Task: estimate the HSE result for monoclinic Mg₃SeS₂ (space group Pm, #6).
Answer: hole mass (harmonic mean over directions) 0.750 m_e and energy of mixing from MgSe and MgS in the R3m structure 7.789 meV/atom

Q: What does LMBJ give for orthorhombic ordered Mg₀.₇₅Zn₀.₂₅Se₀.₆₂₅S₀.₁₂₅Te₀.₂₅ (space group Fmm2, #42) (remark: doubtful)?
A: The hole mass (harmonic mean over directions) is 0.826 m_e.

Q: What does GGA-PBEsol give for NaAuI3 (space group C2/m)?
A: The hole mass (harmonic mean over directions) is 0.258 m_e.

Q: What does TASK give for Ag2GaBO4 (space group I-4) (remark: doubtful)?
A: The hole mass (harmonic mean over directions) is 3.120 m_e.

Task: estimate the GGA-PBEsol result for hexagonal LiBaBi (space group P6₃/mmc, #194).
Answer: hole mass (harmonic mean over directions) 0.112 m_e, shear modulus (Hill average) 23.00 GPa, Young's modulus (Hill average) 54.86 GPa, elastic constant C11 66.49 GPa and elastic constant C12 11.97 GPa

Q: What does r²SCAN give for hexagonal Ca₂Pb₃As₃O₁₂Br (space group P6₃/m, #176)?
A: The hole mass (harmonic mean over directions) is 1.299 m_e and the highest zone-centre vibration of the computed cell is 884.0 cm⁻¹.

Task: estimate the GLLB-SC result for monoclinic Ge₅Si (space group C2/m, #12).
Answer: hole mass (harmonic mean over directions) 0.071 m_e

Q: What does GGA-PBEsol give for monoclinic ordered Ta₀.₇₅Nb₀.₂₅NO (space group C2, #5)?
A: The hole mass (harmonic mean over directions) is 0.509 m_e, the shear modulus (Hill average) is 69.22 GPa, the Young's modulus (Hill average) is 187.1 GPa, the highest zone-centre vibration of the computed cell is 914.9 cm⁻¹, the energy of mixing from TaNO and NbNO in the I41md structure is 0.190 meV/atom and the Poisson's ratio (Hill average) is 0.352.

Q: What does HSE give for tetragonal Mg₃BN₃ (space group P4/mmm, #123) (remark: doubtful)?
A: The hole mass (harmonic mean over directions) is 0.975 m_e.

Q: What does rVV10 give for monoclinic ordered Hf₀.₆Zr₀.₄S₀.₈Se₁.₂ (space group Cm, #8)?
A: The hole mass (harmonic mean over directions) is 0.581 m_e, the shear modulus (Hill average) is 23.28 GPa, the Young's modulus (Hill average) is 57.56 GPa and the Poisson's ratio (Hill average) is 0.236.

Q: What does rev-vdW-DF2 give for tetragonal Ca₂PdH₄ (space group I4/mmm, #139)?
A: The hole mass (harmonic mean over directions) is 0.870 m_e.

Task: estimate the PBEsol+D3(BJ) result for Rb2GeClIBr2 (space group Immm).
Answer: hole mass (harmonic mean over directions) 0.084 m_e

Q: What does r²SCAN+D3(BJ) give for triclinic LuSb₅TeO₁₂ (space group P1, #1) (remark: doubtful)?
A: The hole mass (harmonic mean over directions) is 2.974 m_e.

Task: estimate the SCAN result for orthorhombic Pb₃CdSSe₃ (space group Imm2, #44).
Answer: hole mass (harmonic mean over directions) 0.231 m_e

Task: estimate the GGA-PBEsol result for trigonal CdZn₅Se₄S₂ (space group P31m, #157).
Answer: hole mass (harmonic mean over directions) 0.280 m_e, shear modulus (Hill average) 26.56 GPa, Young's modulus (Hill average) 70.24 GPa, elastic constant C11 102.4 GPa, elastic constant C12 51.09 GPa and elastic constant C13 40.54 GPa

Q: What does vdW-DF give for Sr2ScBiO6 (space group R-3) (remark: doubtful)?
A: The hole mass (harmonic mean over directions) is 3.709 m_e.

Q: What does GLLB-SC give for orthorhombic Zr₃Pd₃GeSi₂ (space group Imm2, #44)?
A: The hole mass (harmonic mean over directions) is 0.505 m_e.

Task: estimate the r²SCAN result for monoclinic ordered Hg₀.₂Mg₀.₄Zn₀.₄Se₀.₂Te₀.₈ (space group Cm, #8).
Answer: hole mass (harmonic mean over directions) 0.262 m_e

Task: estimate the MS2 result for Cs2NbSeCl5 (space group I4mm).
Answer: hole mass (harmonic mean over directions) 1.849 m_e

Task: estimate the rVV10 result for a sheet of InGa5Se2S4 (space group Cm) (2 layers).
Answer: hole mass (harmonic mean over directions) 4.040 m_e

Task: estimate the HSE result for NaLi3Au4Br8 (space group R-3m).
Answer: hole mass (harmonic mean over directions) 1.361 m_e

Q: What does GGA-PBEsol give for HfSnS4 (space group Imma)?
A: The hole mass (harmonic mean over directions) is 0.324 m_e, the shear modulus (Hill average) is 25.87 GPa, the Young's modulus (Hill average) is 64.04 GPa, the highest zone-centre vibration of the computed cell is 329.5 cm⁻¹, the energy of mixing from SnS2 and HfS2 in the Fd-3m structure is 61.19 meV/atom and the Poisson's ratio (Hill average) is 0.238.

Task: estimate the r²SCAN result for rhombohedral FrRuF₆ (space group R3̄m, #166) (remark: doubtful).
Answer: hole mass (harmonic mean over directions) 8.408 m_e

Task: estimate the GGA-PBEsol result for MgAgInSeS2 (space group Cm) (remark: doubtful).
Answer: hole mass (harmonic mean over directions) 0.909 m_e